Computed values

Q: What does DFT-PBEsol give for ordered Sc₀.₂₅In₀.₂₅Al₀.₅N (space group I-4) ((001) in-plane biaxial strain of -1%)?
A: The energy difference ΔE with respect to the unstrained lattice is 1.417 meV/atom and the average in-plane stress (σxx + σyy)/2 (tensile > 0) is -1.783 GPa.

Task: estimate the rev-vdW-DF2 result for ordered W₀.₇₅Mo₀.₂₅Te₂ (space group Pmm2) (remark: doubtful).
Answer: electron effective mass m* 0.45 m_e

Q: What does PET-OMat-S (machine-learned potential) give for Hf₄VN₃ (space group P6₃/mmc)?
A: The G_VRH is 82.02 GPa, the Young's modulus (Voigt–Reuss–Hill average) is 212.9 GPa, the elastic stiffness constant C11 is 299.8 GPa, the elastic stiffness constant C12 is 138.9 GPa, the elastic stiffness constant C13 is 105.9 GPa and the elastic stiffness constant C33 is 283.1 GPa.

Q: What does DFT-PBE give for ordered CuS₀.₅Se₀.₅ (space group P3m1)?
A: The formation energy per atom is -0.1 eV per atom.